beta-CoHO2 by r2SCAN+U => elastic constant (C11) 395 GPa, elastic constant (C12) 118 GPa, elastic constant (C13) 136 GPa, elastic constant (C33) 579 GPa, elastic constant (C44) 28.5 GPa, elastic constant (C14) 0.3 GPa
CaMo2O4 (Cmcm) by r2SCAN+U => elastic constant (C11) 265 GPa, elastic constant (C12) 142 GPa, elastic constant (C13) 99.1 GPa, elastic constant (C22) 248 GPa, elastic constant (C23) 140 GPa, elastic constant (C33) 261 GPa
BaIr4La8 (C2/m) by r2SCAN meta-GGA => elastic constant (C44) 18.5 GPa, elastic constant (C55) 3.4 GPa, elastic constant (C66) 13.6 GPa, elastic constant (C15) 1.2 GPa, elastic constant (C25) 6.5 GPa, elastic constant (C35) 1.0 GPa
DySBr (Pmmn) by r2SCAN+rVV10 => elastic constant (C11) 80.6 GPa, elastic constant (C12) 23.8 GPa, elastic constant (C13) 12.2 GPa, elastic constant (C22) 121 GPa, elastic constant (C23) 13.9 GPa, elastic constant (C33) 18.3 GPa
Ga2Si2O7 (C2/m) by r2SCAN meta-GGA (remark: elastically unstable) => elastic constant (C11) 239 GPa, elastic constant (C12) 144 GPa, elastic constant (C13) 142 GPa, elastic constant (C22) 311 GPa, elastic constant (C23) 160 GPa, elastic constant (C33) 352 GPa
HP-B3KO5 (C2/c) by r2SCAN meta-GGA => elastic constant (C11) 133 GPa, elastic constant (C12) 44.3 GPa, elastic constant (C13) 46.2 GPa, elastic constant (C22) 199 GPa, elastic constant (C23) 26.0 GPa, elastic constant (C33) 138 GPa
Cr2O3 (Ia-3) by r2SCAN+U => elastic constant (C11) 353 GPa, elastic constant (C12) 152 GPa, elastic constant (C44) 127 GPa
IrPtSc2 (P4/mmm) by r2SCAN meta-GGA => elastic constant (C11) 226 GPa, elastic constant (C12) 122 GPa, elastic constant (C13) 143 GPa, elastic constant (C33) 218 GPa, elastic constant (C44) 70.5 GPa, elastic constant (C66) 64.0 GPa
Ga2S2Se (Cc) by r2SCAN meta-GGA => elastic constant (C46) -1.7 GPa
TaCrMn (Imma) by r2SCAN meta-GGA => elastic constant (C44) 80.1 GPa, elastic constant (C55) 89.0 GPa, elastic constant (C66) 87.7 GPa
AsO7Sc3 (C2221) by r2SCAN meta-GGA => elastic constant (C44) 123 GPa, elastic constant (C55) 146 GPa, elastic constant (C66) 78.3 GPa
YZnF5 (C2/c) by r2SCAN meta-GGA => elastic constant (C46) -9.4 GPa
FeNbNiRu (Pmmm) by r2SCAN meta-GGA => elastic constant (C11) 336 GPa, elastic constant (C12) 211 GPa, elastic constant (C13) 171 GPa, elastic constant (C22) 293 GPa, elastic constant (C23) 166 GPa, elastic constant (C33) 262 GPa
Ga3PdZr2 (Cm) by r2SCAN meta-GGA => elastic constant (C11) 218 GPa, elastic constant (C12) 102 GPa, elastic constant (C13) 68.0 GPa, elastic constant (C22) 194 GPa, elastic constant (C23) 112 GPa, elastic constant (C33) 213 GPa
CuSSe2Y4 (P2/m) by r2SCAN meta-GGA => elastic constant (C44) 50.9 GPa, elastic constant (C55) 50.3 GPa, elastic constant (C66) 41.8 GPa, elastic constant (C15) -18.5 GPa, elastic constant (C25) 24.3 GPa, elastic constant (C35) -1.1 GPa
Ag2S3SnTeZn (Cm) by r2SCAN+rVV10 => elastic constant (C46) -0.8 GPa
LiYGa4 (P-6m2) by r2SCAN meta-GGA => elastic constant (C11) 156 GPa, elastic constant (C12) 38.0 GPa, elastic constant (C13) 28.9 GPa, elastic constant (C33) 118 GPa, elastic constant (C44) 53.3 GPa
MoNNa5O4 (Cmcm) by r2SCAN meta-GGA => elastic constant (C11) 124 GPa, elastic constant (C12) 49.3 GPa, elastic constant (C13) 22.2 GPa, elastic constant (C22) 101 GPa, elastic constant (C23) 42.0 GPa, elastic constant (C33) 122 GPa
FeOTe (Pmma) by r2SCAN+rVV10 => elastic constant (C44) 37.2 GPa, elastic constant (C55) 116 GPa, elastic constant (C66) 29.6 GPa
Sc2RuIr (Fm-3m) by r2SCAN meta-GGA => elastic constant (C11) 293 GPa, elastic constant (C12) 105 GPa, elastic constant (C44) 70.1 GPa
Au3La4Pd (Pmm2) by r2SCAN meta-GGA => elastic constant (C44) 22.5 GPa, elastic constant (C55) 7.0 GPa, elastic constant (C66) 21.9 GPa
AuInSb2 (P2/m) by r2SCAN+rVV10 => elastic constant (C44) 18.0 GPa, elastic constant (C55) 26.5 GPa, elastic constant (C66) 35.8 GPa, elastic constant (C15) -11.1 GPa, elastic constant (C25) -22.5 GPa, elastic constant (C35) 1.7 GPa
Bi3SbSe3 (P21/m) by r2SCAN+rVV10 => elastic constant (C11) 37.6 GPa, elastic constant (C12) 26.9 GPa, elastic constant (C13) 1.6 GPa, elastic constant (C22) 82.5 GPa, elastic constant (C23) 6.2 GPa, elastic constant (C33) 88.9 GPa
Ba2BiO4 (I4/mmm) by r2SCAN meta-GGA => elastic constant (C11) 179 GPa, elastic constant (C12) 42.4 GPa, elastic constant (C13) 64.5 GPa, elastic constant (C33) 185 GPa, elastic constant (C44) 41.8 GPa, elastic constant (C66) 37.0 GPa
LiZnPO4 (R3) by r2SCAN meta-GGA => elastic constant (C15) -0.8 GPa
Be2Dy2GeO7 (P-421m) by r2SCAN meta-GGA => elastic constant (C11) 298 GPa, elastic constant (C12) 130 GPa, elastic constant (C13) 94.1 GPa, elastic constant (C33) 294 GPa, elastic constant (C44) 78.9 GPa, elastic constant (C66) 105 GPa
Cs4Th2(P2S6)3 (P-1) by r2SCAN+rVV10 => elastic constant (C24) -0.9 GPa, elastic constant (C25) -0.5 GPa, elastic constant (C26) -5.1 GPa, elastic constant (C34) 3.1 GPa, elastic constant (C35) -4.0 GPa, elastic constant (C36) -0.7 GPa
Ba2MnNbO6 (C2/c) by r2SCAN+U => elastic constant (C11) 287 GPa, elastic constant (C12) 89.8 GPa, elastic constant (C13) 81.2 GPa, elastic constant (C22) 242 GPa, elastic constant (C23) 70.1 GPa, elastic constant (C33) 284 GPa
C7H17EuO11 (P-1) by r2SCAN+rVV10 => elastic constant (C44) 13.0 GPa, elastic constant (C55) 15.7 GPa, elastic constant (C66) 22.8 GPa, elastic constant (C14) 0.6 GPa, elastic constant (C15) 0.8 GPa, elastic constant (C16) -2.4 GPa
Co7H4O24P6 (P-1) by r2SCAN+U => elastic constant (C44) 55.3 GPa, elastic constant (C55) 45.7 GPa, elastic constant (C66) 44.7 GPa, elastic constant (C14) -10.6 GPa, elastic constant (C15) -5.6 GPa, elastic constant (C16) 7.2 GPa
Ag2CeTe4Tl2 (C2/m) by r2SCAN+rVV10 => elastic constant (C44) 14.9 GPa, elastic constant (C55) 18.3 GPa, elastic constant (C66) 21.7 GPa, elastic constant (C15) -0.7 GPa, elastic constant (C25) 3.5 GPa, elastic constant (C35) -4.6 GPa
Fe3Co (Cmmm) by r2SCAN meta-GGA => elastic constant (C44) 132 GPa, elastic constant (C55) 131 GPa, elastic constant (C66) 125 GPa